DFT results

Formula	Symmetry	System	Method	Remark	Highest zone-center phonon frequency [cm-1]
NiRuTa2	P4/mmm, tetragonal	-	PET-OMat-S (machine-learned potential)	without LO-TO splitting	210
CdHg4Se5	Imm2	-	PET-OMat-S (machine-learned potential)	without LO-TO splitting	168
MoS6SnW	Cm, monoclinic	+2% uniaxial strain along [010]	MACE-MPA-0+D3(BJ) (machine-learned potential)	without LO-TO splitting	404
Fe4PdTi	F-43m, cubic	-	EAM (force field)	without LO-TO splitting	441
cesium tin iodide	I4/mcm, tetragonal	-	PBEsol0	without LO-TO splitting	117
AgInGa4S4Se4	P-42m	+2.25% shear strain between [110] and [001]	r²SCAN	without LO-TO splitting	349
ordered Mg0.25Hg0.25Zn0.5Te	P3m1, trigonal	-3% biaxial strain in the (0001) plane	r²SCAN	without LO-TO splitting	289
BaCdSe2	P63/mmc, hexagonal	-	HSE12+SOC	without LO-TO splitting	183